crystal & system & method & remark & ¹⁷⁷Hf isotropic hyperfine parameter a_iso [MHz] & axial part (A∥ − A_iso)/2 of the ¹⁷⁷Hf hyperfine tensor [MHz] \\
\hline
monoclinic hafnium(IV) oxide & zirconium-oxygen pair (Zr_Hf–Oᵢ), charge -1, spin 1/2, about C1 symmetry, nucleus: Hf with 7 O at 2.05 to 2.24 Å, 3.18 Å from the atom with the most spin & hybrid DFT (HSE06) & this charge is never the stable one; the isotropic part lacks core polarization & -10.8 & -0.39 \\